Simulation summary

Calculations on the elementary step CH3CHCHC* + * → CH3CCHC* + H* on Co(0001) with r2SCAN+rVV10//rev-vdW-DF2 (remark: the same calculation in rev-vdW-DF2 missed its lab check) yield a forward activation barrier from the adsorbed reactant of 0.61 eV.